Computed values

[PBEsol] Ge5Si3 [R3m], Sb substituting for Si (site 1 of 3), 1 in 12: substitution energy = 0.8 eV
[LDA] CoNi2Si6 [Immm], Sb_Si (next to 2 Co and 2 Ni), on 1 of 24 sublattice sites (remark: doubtful: it includes the strain energy of another functional's geometry): substitution energy = 2.2 eV
[SevenNet-l3i5 (machine-learned potential)] NbRu2Al [Fm-3m], Zn substituting for Al, 1 in 8: substitution energy = 1.5 eV
[r2SCAN+rVV10] NbWMo2S8 [Pmm2], Bi_S (next to 1 Mo and 2 Nb), on 1 of 16 sublattice sites (remark: doubtful: it includes the strain energy of another functional's geometry): substitution energy = 2.4 eV
[vdW-DF-cx] Mg2Cd4Se3Te3 [P3m1], Sb_Cd (site 2 of 4), on 1 of 12 sublattice sites (remark: doubtful: it includes the strain energy of another functional's geometry): substitution energy = 2.2 eV
[PBEsol] Hf3Zr2Sn [Pmm2], Y_Zr (site 3 of 3), on 1 of 8 sublattice sites: substitution energy = 0.5 eV
[r2SCAN] rock-salt LiCl, Mg_Li, on 1 of 16 sublattice sites (remark: doubtful: it includes the strain energy of another functional's geometry): substitution energy = 3.6 eV
[PET-OMat-S (machine-learned potential)] NaZnSb [P4/nmm], Au_Zn, on 1 of 8 sublattice sites: substitution energy = 0.0 eV